First-principles data

Co3 Ir6 Sc2 Zr1 [No. 12] was studied in PET-OMat-S (machine-learned potential), where its formation energy equals -0.48 eV/atom.
the Co1 In1 Ir1 Sc1(110) surface [No. 216] (d_slab = 8.9 Å) was studied in OFR2, where its density of states within about 0.2 eV of the Fermi level equals 0.777 states/eV per atom.
Within DFT (r2SCAN), the Co1 Ni1 Si2(100) surface [No. 4] (d_slab = 8.8 Å) is found to have a work function of 5.06 eV.
ordered CuFeCoSn1.5Ge0.5 [No. 25] was studied in DFT-PBEsol, where its density equals 9.050 g/cm³, its mean distance to the nearest neighbour equals 2.502 Å, its lattice constant a equals 3.899 Å, its lattice constant b equals 5.171 Å, its lattice constant c equals 7.149 Å and its mean distance from Ge to its 6 nearest neighbours equals 2.451 Å.
Within HISS, B1 In2 Sb3 [No. 119] is found to have a density of states within about 0.4 eV of the Fermi level of 0.038 states/eV per atom.
A neutral Te-site vacancy (V_Te) (site 1 of 2) in Bi1 Sc4 Se1 Te2 [No. 10] (32-atom supercell) was studied in DFT (r2SCAN), where its density of states within about 0.4 eV of the Fermi level equals 0.605 states/eV per atom.
Within DFT (r2SCAN), the (110) surface of Hf2ZrC3 [I4/mmm] (9.3 Å film) is found to have a calculated band gap of 0.00 eV.
Within DFT-PBEsol, the neutral C interstitial (C_i) in Au4 Ge3 Sr2 Zn1 [No. 115] (30 atoms per supercell, pure elements as reference) is found to have a formation energy of 3.21 eV.
Within DFT (LDA), a Ga dopant on a B site (Ga_B) in B1 Ca1 Ni4 [No. 191] (1 out of 6) is found to have a density of states within about 0.4 eV of the Fermi level of 0.856 states/eV per atom.
Within DFT (r2SCAN), dicopper tin trisulfide [No. 8] is found to have a density of states within about 0.4 eV of the Fermi level of 0.098 states/eV per atom.
A neutral As-on-N antisite defect (As_N) in Al2 As3 In2 N1 [No. 38] (32 atoms per supercell, pure elements as reference) was studied in hybrid DFT (HSE06) (remark: doubtful: it includes the strain energy of another functional's geometry), where its formation energy equals -1.29 eV.
Within HSE06+D3(BJ), Hf1 Ta1 Te1 [No. 129] is found to have a calculated band gap of 0.00 eV.
Within HISS, a neutral native Rb interstitial (Rb_i) in Cl6 Rb2 Se1 [No. 225] (36-atom supercell) (remark: doubtful) is found to have a calculated widest gap near the Fermi level of 1.926 eV.
Within DFT (LDA), Bi1 P1 S2 Y2 [No. 115] (remark: doubtful) is found to have a density of states within about 0.4 eV of the Fermi level of 0.082 states/eV per atom.
Within hybrid DFT (HSE06), the neutral H interstitial (H_i) in Cu2 Ge2 Ni3 [No. 166] (28 atoms per supercell, pure elements as reference) (remark: doubtful: it includes the strain energy of another functional's geometry) is found to have a formation energy of 0.38 eV.
Within r2SCAN+rVV10, Co3 Fe1 Pd2 [No. 164] is found to have a net magnetic moment of 1.54 μB/atom.
Ag1 Cl3 Sn1 [No. 148] was studied in DFT-PBEsol, where its bulk modulus equals 30 GPa.
Within DFT-PBEsol, Co5 Ir1 Ti6 [No. 71] is found to have a lattice constant a of 4.207 Å, a lattice constant b of 5.935 Å, a lattice constant c of 12.60 Å, a density of 8.169 g/cm³, a mean distance to the nearest neighbour of 2.548 Å and a mean distance from Ti to its 14 nearest neighbours of 2.744 Å.
Within DFT (r2SCAN), the Co4 Ni1 Pt1(11-20) surface [No. 191] (d_slab = 4.0 Å) is found to have a density of states within about 0.2 eV of the Fermi level of 0.784 states/eV per atom, a spin polarisation near the Fermi level of -62.49 % and a largest spin moment on one atom of 2.150 μB.
A neutral Sn-on-Si antisite defect (Sn_Si) (next to 1 Ge, 2 Si and 1 Sn) in ordered Si0.5Ge0.4Sn0.1 [No. 5] (40 atoms per supercell, pure elements as reference) was studied in PET-OMat-S (machine-learned potential), where its formation energy equals 0.37 eV.
Within hybrid DFT (HSE06), SrNiO3 [P63mc] is found to have a formation energy of -1.73 eV/atom.
Within hybrid DFT (HSE06), a Cl dopant on an O site (Cl_O) (site 3 of 5) in Bi1 O5 Sr1 V1 [No. 2] (1 out of 20) is found to have a lattice constant a of 6.153 Å, a lattice constant b of 7.029 Å, a lattice constant c of 7.243 Å, a mean distance from the doped site to its 2 nearest neighbours of 2.723 Å and a change in volume per atom of 5.961 %.
A neutral Cd-on-Pb antisite defect (Cd_Pb) (site 2 of 4) in Cd2 Pb4 Sn1 Te7 [No. 8] (42 atoms per supercell, pure elements as reference) was studied in PET-MAD-S 1.6 (machine-learned potential), where its formation energy equals 0.28 eV.
Ag2 Cu1 P1 Te4 [No. 82] was studied in r2SCAN0, where its calculated widest gap near the Fermi level equals 1.536 eV and its calculated gap between filled and empty levels equals 1.536 eV.
Within DFT (r2SCAN), a Nb dopant on a Zr site (Nb_Zr) (site 3 of 4) in C1 Hf1 N4 Zr4 [No. 107] (1 out of 20) is found to have a lattice constant a of 3.247 Å, a lattice constant c of 22.98 Å, a mean distance from the doped site to its 6 nearest neighbours of 2.302 Å and a change in volume per atom of -0.452 %.
Within HISS, the (100) surface of In4PAs2Sb [I-42m] (9.2 Å film) (remark: doubtful: it includes the strain energy of another functional's geometry) is found to have a surface energy of 1.13 J/m2.
A neutral H vacancy in HgC4N2H4Br2 [C2/m] (26-atom cell, from the pure elements) was studied in DFT (LDA) (remark: doubtful: it includes the strain energy of another functional's geometry), where its formation energy equals 3.01 eV.
the Au1 Nb1 Ru1(100) surface [No. 63] (d_slab = 9.2 Å) was studied in vdW-DF, where its work function equals 3.84 eV.
A neutral Pd-on-Nb antisite in Nb4Pd5 [I4/mmm] (27-atom cell, Pd-rich) was studied in PET-MAD-S 1.6 (machine-learned potential), where its formation energy equals -1.13 eV.
Within N12, a Lu dopant on a La site (Lu_La) in Ba1 La2 O6 Ru1 [No. 148] (1 out of 8) (remark: doubtful: it includes the strain energy of another functional's geometry) is found to have a substitution energy of 0.29 eV.
Within r2SCAN+SOC, a neutral Nb-site vacancy (V_Nb) (site 4 of 5) in Mo1 Nb14 Ta1 [No. 123] (32 atoms per supercell, pure elements as reference) (remark: doubtful: it includes the strain energy of another functional's geometry) is found to have a formation energy of 2.55 eV.
Within DFT (r2SCAN), an Au dopant on an Ag site (Au_Ag) in Ag1 S3 Ta1 [No. 63] (1 out of 6) is found to have a substitution energy of 0.31 eV.